First-principles data

perovskite MnGdO₃ by r2SCAN+U+rVV10 => max. atomic moment 6.85 μB, volume magnetization μ0M 0.61 T, energy of the lowest non-ferromagnetic order relative to the ferromagnetic state -12 meV per magnetic atom